Simulation summary

substitutional S_Co at the coincidence boundary between B20 CoSi (001) and bcc Ta (110), one solute atom per 1.15 nm², matched at 6:15 surface cells, rotated by 1°, Ta strained by 2.7% and -3.2% | r2SCAN (remark: not checked against measurements; an idealized interface, with no sites tried inside the Ta; r2SCAN probably overstates its magnetism; a lower, rearranged form isn't counted; the host has moments that may be an artifact; the interface was relaxed in a higher electronic state; a lower, rearranged form on a fracture surface isn't counted; the conductor would break within itself first) | E_seg,FS (substitutional site in bulk CoSi, solute on the CoSi fracture surface, negative if favourable): -5.29 eV